First-principles data

When LiMnP(110) surface (space group Pbam) is calculated with r2SCAN meta-GGA, the surface formation energy is 0.5 J/m2.
We ran r2SCAN meta-GGA on the (110) surface of CdCr3S4 (space group Pmn21) and found that its surface formation energy is 0.5 J/m2.